Sb4SSeTe4, 2D form, uniaxially strained by +2% along a shortest lattice vector, transverse dimensions unchanged by r2SCAN => me* 0.13 mₑ
CoV (Pm-3m) by CHGNet 0.3.0 (machine-learned potential) => V/N 12.2 Å3/atom
PtAg2Sn4 (C2/m) by PBEsol => bulk modulus B0 86 GPa
Cd5ZnS5Te (P3m1) by PBEsol => elastic stiffness c44 13.76 GPa, Poisson's ratio νH in the Hill approximation 0.372, longitudinal wave speed cL in a polycrystal 3.980 km s⁻¹, polycrystalline shear wave velocity 1.799 km s⁻¹, Debye temperature derived from elastic moduli 205.8 K
L12 niobium trialuminide by r2SCAN => 589 nm reflectivity 58.28 %, index of refraction at 589 nm 1.988, extinction coefficient at 589 nm 3.183, index of refraction at 193 nm 1.752, extinction coefficient at 193 nm 3.280
cubic MgPtNiIn (F-43m), +1% uniaxial strain parallel to [111] by optB88-vdW => density of states within about 0.2 eV of the Fermi energy 0.527 states/eV per atom, average vF 6.624 10⁵ m/s, strain-induced change in total energy 0.802 meV atom⁻¹, σ_uniaxial (tensile > 0) 1.586 GPa
trigonal AgGaS2 (silver gallium sulfide) (P3m1), -3% uniaxial strain parallel to [11-20] by LDA => calculated lowest direct band-gap energy E_dir 0.771 eV [observed: unstrained AgGaS2 (I-42d): band gap 2.73 eV]
tetragonal ZrMn2Zn3 (P4/mmm), under biaxial strain of -2% in the (001) plane by r2SCAN => calculated band gap Eg 0.00 eV